monoclinic ZrO<sub>2</sub>, Ge incorporated on the Zr sublattice adjacent to Sr incorporated on the Zr sublattice, charge -1, spin 1/2, about C1 symmetry, nucleus: Zr with 7 O at 2.00 to 2.36 Å, 2.15 Å from the atom with the most spin
functional: PBEsol on HSE06 geometries
remark: this charge is never the stable one; the isotropic part lacks core polarization
axial ⁹¹Zr hyperfine coupling b (A∥ = a + 2b): -0.56 MHz

ordered Hf<sub>0.5</sub>Zr<sub>0.5</sub>O<sub>2</sub> (No. 7), C incorporated on the O sublattice adjacent to Mg incorporated on the Hf sublattice, polar orthorhombic phase, Hf and Zr in alternate (001) planes, charge +1, spin 1/2, on the O site with 2 Hf and 1 Zr at a mean 2.11 Å, about C1 symmetry, nucleus: Zr with 7 O at 2.10 to 2.30 Å, 2.98 Å from the atom with the most spin
functional: hybrid DFT (HSE06)
remark: this charge is never the stable one; the isotropic part lacks core polarization
axial ⁹¹Zr hyperfine coupling b (A∥ = a + 2b): -2.01 MHz